{"compound": "SnCu₂Au₂", "space_group": "P4/mbm, No. 127", "system": "(100) facet, slab thickness = 6.9 Å", "method": "DFT-PBEsol", "remark": "doubtful", "work function φ [eV]": 4.2}
{"compound": "BiNa₂Cs", "space_group": "P-3m1, No. 164", "system": "(10-10) facet, slab thickness = 9.7 Å", "method": "DFT (LDA)", "remark": "doubtful", "work function φ [eV]": 2.1}
{"compound": "ZrSnSe4", "space_group": "Pmn21", "system": "sheet, 1 layer", "method": "r2SCAN+D3(BJ)", "remark": "doubtful", "work function φ [eV]": 6.1}
{"compound": "Sc5AuCu4", "space_group": "P4/mmm", "system": "(110) surface, 9.2 Å film", "method": "DFT-HSE06", "work function φ [eV]": 3.7}
{"compound": "TiZrSe₂Te₂", "system": "isolated sheet", "method": "DFT-HSE06", "remark": "doubtful", "work function φ [eV]": 5.1}
{"compound": "Cu₄Pd₄Pt", "space_group": "I4/mmm, No. 139", "system": "(001) facet, slab thickness = 5.6 Å", "method": "HSEsol", "work function φ [eV]": 5.0}
{"compound": "CrMo", "space_group": "Fd-3m, No. 227", "system": "(311) facet, slab thickness = 3.6 Å", "method": "DFT-HSE06", "remark": "doubtful", "work function φ [eV]": 4.2}
{"compound": "RhIr₃", "space_group": "P6₃/mmc, No. 194", "system": "(0001) facet, slab thickness = 4.4 Å", "method": "DFT-PBEsol", "work function φ [eV]": 5.4}
{"compound": "B19 PtTi", "system": "(110) facet, slab thickness = 8.2 Å", "method": "DFT-PBEsol", "work function φ [eV]": 4.4}
{"compound": "Ta5Mo2", "space_group": "R-3m", "system": "(0001) surface, 6.5 Å film", "method": "DFT (LDA)", "work function φ [eV]": 3.9}
{"compound": "CuAu₂", "system": "film, in (001) orientation,, film thickness ~11 Å", "method": "HISS", "work function φ [eV]": 5.0}
{"compound": "Au₃BaSi", "space_group": "R3m, No. 160", "system": "(11-20) facet, slab thickness = 16.9 Å", "method": "DFT-r2SCAN", "remark": "doubtful: the cells may differ in a second way, such as a distortion that only some of them made, so their differences needn't come from the stated change", "work function φ [eV]": 4.2}
{"compound": "Cu₅Ni", "space_group": "P-3m1, No. 164", "system": "(10-10) facet, slab thickness = 6.5 Å", "method": "DFT (LDA)", "work function φ [eV]": 4.8}
{"compound": "NiIr₄", "space_group": "I4/m, No. 87", "system": "(100) facet, slab thickness = 8.9 Å", "method": "vdW-DF-cx", "work function φ [eV]": 5.2}
{"compound": "Y2IrSi2", "system": "(100) film, about 13 Å thick (on the ordered crystal's own axes), with Sc for the outermost Y", "method": "DFT-PBEsol", "work function φ [eV]": 3.8}
{"compound": "MgSrBa₂", "space_group": "P4mm, No. 99", "system": "(110) facet, slab thickness = 15.0 Å", "method": "BEEF-vdW", "work function φ [eV]": 2.7}